Calculations on F in an interstitial position adjacent to a Sn substitutional (F_i–Sn_Si) in diamond cubic elemental silicon (No. 227) (charge 0, spin 1/2, about Cs symmetry, nucleus: Si with 4 Si at 2.33 to 2.36 Å, 5.44 Å from the atom with the most spin) with HSE06 (remark: this charge is never the stable one; probably depends on the cell's size; the isotropic part lacks core polarization) yield a smallest-magnitude principal value of the ²⁹Si hyperfine tensor of -32.0 MHz, a ²⁹Si principal hyperfine coupling constant (intermediate in magnitude) of -32.3 MHz and a ²⁹Si HF tensor principal value Aii (largest in magnitude) of -36.7 MHz. With HSE06, we obtain for H in an interstitial position adjacent to F in an interstitial position (H_i–F_i) in α-quartz silicon dioxide (No. 154) (charge -1, spin 1/2, about C1 symmetry, nucleus: Si with 4 O at 1.66 to 1.72 Å and 1 F at 1.70 Å, 2.18 Å from the atom with the most spin) (remark: this charge is never the stable one; the isotropic part lacks core polarization) a smallest-magnitude principal value of the ²⁹Si hyperfine tensor of 15.9 MHz, a ²⁹Si principal hyperfine coupling constant (intermediate in magnitude) of 18.7 MHz and a ²⁹Si HF tensor principal value Aii (largest in magnitude) of 18.7 MHz.